[r²SCAN] (2 2 1) tetragonal Ti₂NbSn surface (P4₂/mmc): E_surf = 1.9 J m-2
[r²SCAN] (101̄2) hexagonal Pd₇B₃ surface (P6₃mc): E_surf = 1.6 J m-2